Computed values

formula; space group; system; theory; remark; result
LiAgCl2; No. 122; neutral Li monovacancy (VLi), cell size N_atoms = 32; HISS; -; "theoretical largest gap near EF 4.390 eV; theoretical HOMO-LUMO gap 0.000 eV; total magnetization of the cell 1 Bohr magnetons; largest on-site spin moment 0.164 Bohr magnetons"
Sc3Ru3Ge2Si; No. 189; neutral Ru monovacancy (VRu), cell size N_atoms = 27; DFT-PBEsol; -; DOS within ~0.4 eV of EF 0.413 states/eV per atom
AuAsTe; No. 2; neutral interstitial Ar atom (Ar_i), vs. pure elements, 30 atoms/cell; BEEF-vdW; doubtful: it includes the strain energy of another functional's geometry; E_f 3.57 eV
SrLa7(100); No. 71; 9.2 Å thick; MS1; -; work function φ 2.67 eV
Sc4RhPd3; No. 123; -; DFT-PBEsol; -; DOS within ~0.2 eV of EF 0.594 states/eV per atom
Zr2TiAl; Fm-3m; (110) surface, 9.5 Å film; DFT-PBEsol; -; "DOS within ~0.2 eV of EF 1.401 states/eV per atom; spin polarization near the Fermi level 10.46 %; largest on-site spin moment 0.456 Bohr magnetons"
Ca2TiO4; No. 70; neutral native Ca interstitial (Ca_i), vs. pure elements, 28 atoms/cell; vdW-DF-cx; doubtful: it includes the strain energy of another functional's geometry; E_f 2.62 eV
Al5P2As2Sb; No. 160; -; DFT (r2SCAN); -; "lattice constant a 4.025 Å; c lattice constant 49.42 Å"
WMoSeTe3; No. 156; Sb replacing W (SbW) (next to 6 Se), doped with 12.5% antimony; hybrid DFT (HSE06); doubtful: the moment doesn't fit the electron count, so bands are partly filled on this k-mesh; "theoretical largest gap near EF 0.252 eV; theoretical HOMO-LUMO gap 0.000 eV; total magnetization of the cell 0.500 Bohr magnetons; largest on-site spin moment 0.109 Bohr magnetons"
MgAuF5; No. 2; neutral Au monovacancy (VAu), cell size N_atoms = 28; DFT-PBEsol; -; "theoretical largest gap near EF 0.893 eV; theoretical HOMO-LUMO gap 0.491 eV"
AgAl7(11-20); No. 166; 4.3 Å thick; hybrid DFT (HSE06); -; theoretical band gap 0.00 eV
BaPb2S3; P-3m1; neutral Pb vacancy, 24-atom cell; DSH; -; "theoretical largest gap near EF 1.151 eV; theoretical HOMO-LUMO gap 0.944 eV"
Ca3MgMo4O16; No. 5; -; MACE-MPA-0 (machine-learned potential); -; bulk modulus 88 GPa
CaTiN2; Pmmn; (100) surface, 9.0 Å film; DFT (LDA); -; EA 2.72 eV
Sn6SiO8; No. 119; Se replacing Sn (SeSn), on 1 of 12 sublattice sites; OFR2; doubtful: it includes the strain energy of another functional's geometry; energy of substitution 2.35 eV
TaRhAl2; No. 123; Ti replacing Ta (TiTa), on 1 of 8 sublattice sites; DFT-PBEsol; -; energy of substitution -0.45 eV